DFT results

CrSO3 [Pnma] by PBE -> highest magnetic moment on any atom 2.97 Bohr magnetons, volume magnetization μ_0M 0.00 T, lowest energy among non-FM spin configurations, referenced to FM -33 meV per magnetic atom
RbFeAlF7 [P4mm] by r2SCAN -> highest magnetic moment on any atom 3.95 Bohr magnetons, volume magnetization μ_0M 0.00 T, lowest energy among non-FM spin configurations, referenced to FM -181 meV per magnetic atom
Na2Fe3O8 [C2/m] by r2SCAN -> highest magnetic moment on any atom 2.30 Bohr magnetons, volume magnetization μ_0M 0.16 T, lowest energy among non-FM spin configurations, referenced to FM -38 meV per magnetic atom
Li4CrSe2Br3 [P-3m1, No. 164] by r2SCAN+rVV10 (remark: the magnetic order is undecided) -> highest magnetic moment on any atom 2.96 Bohr magnetons, volume magnetization μ_0M 0.18 T, lowest energy among non-FM spin configurations, referenced to FM 0.0 meV per magnetic atom